Computed values

r2SCAN on r2SCAN+rVV10 geometries run on P3̅m1 HfS₂ with Re at 6.2×10²⁰ cm⁻³ on 4.17% of Hf sites, ordered uncharged dopants in a bulk layered crystal, r2SCAN+rVV10-optimized lattice of the undoped material, spin-orbit effects ignored (remark: not checked against measurements; other states lie between the host-like edges) finished: computed Eg between filled and empty bands (doped supercell, sampled k-points) = 1.200 eV
TASK on r2SCAN geometries run on Ge_N-doped cubic BN (F-43m) at 1.56% N-site occupancy (1.3×10^21 cm^-3), periodic dopant array, charge state q = 0, cell fixed to the undoped r2SCAN lattice, local symmetry 3m, no SOC (remark: not checked against measurements; another form is close in energy, and other methods may prefer it; other states lie between the host-like edges) finished: computed Eg between filled and empty bands (doped supercell, sampled k-points) = 0.508 eV
TASK on r2SCAN+rVV10 geometries run on 2H-stacked MoS₂ (P63/mmc) in which osmium substitutes for 4.17% of the molybdenum atoms (impurity density 7.7×10²⁰ cm⁻³), bulk layered host, neutral dopants in periodic supercell geometry, lattice held at undoped r2SCAN+rVV10 values, site sym. mm2, w/o SOC (remark: not checked against measurements; other states lie between the host-like edges) finished: computed Eg between filled and empty bands (doped supercell, sampled k-points) = 0.522 eV